Compound; Case; Method; Remark; Initial-state O 1s binding-energy shift (relative to its element's mean in the defect-free film) [eV]; Initial-state O 1s binding-energy shift (relative to the same atom without the defect) [eV]
reduced-density amorphous InGaZnO4 (ρ = 5.53 g cm⁻³); "O atom (bonded to 1 In, 1 Ga and 2 Zn; 2.80 Å from the defect) at an O vacancy (charge 0; the missing O was bonded to 2 In and 1 Zn; nearest metals In at 1.6 Å, In at 1.9 Å, Zn at 3.4 Å, Zn at 3.4 Å and Zn at 3.5 Å)"; r2SCAN meta-GGA; "not checked against measurements; a learned potential made the glass; with the core hole its sign may differ"; 0.51; 0.43
amorphous 1:3:6 indium-gallium-zinc oxide; "O atom (bonded to 2 In, 1 Ga and 1 Zn; 3.84 Å from the defect) at interstitial H (charge +1; as a hydroxyl; nearest metals Zn at 2.5 Å, Zn at 2.5 Å, Zn at 2.5 Å, In at 2.6 Å and Zn at 3.1 Å)"; r2SCAN meta-GGA; "not checked against measurements; a learned potential made the glass; without the cell's charged background, about 0.2 eV higher per unit of positive charge; with the core hole its sign may differ"; -0.02; -0.01
amorphous In-Ga-Zn oxide (In:Ga:Zn = 4:2:3); "O atom (bonded to 1 In, 1 Ga and 2 Zn; 2.86 Å from the defect) at interstitial H (charge -1; as H on metal; nearest metals In at 2.0 Å, In at 2.0 Å, In at 2.3 Å, Zn at 3.0 Å and Zn at 3.0 Å)"; r2SCAN meta-GGA; "not checked against measurements; a learned potential made the glass; usually not the lowest form at this charge; includes a lasting rearrangement of the glass; without the cell's charged background, about 0.2 eV higher per unit of positive charge; with the core hole its sign may differ"; 0.22; 0.16
amorphous 1:4:1 indium-gallium-zinc oxide; "O atom (bonded to 4 Ga; 3.94 Å from the defect) at an O vacancy holding one H (charge -1; as H on metal; the missing O was bonded to 3 Ga; nearest metals Ga at 1.5 Å, Ga at 1.6 Å, Ga at 2.1 Å, Ga at 2.7 Å and Ga at 3.4 Å)"; r2SCAN meta-GGA; "not checked against measurements; a learned potential made the glass; metals trap two of the electrons, and in HSE06 such forms are almost never as stable as charge +1; without the cell's charged background, about 0.2 eV higher per unit of positive charge; with the core hole its sign may differ"; 0.41; -0.13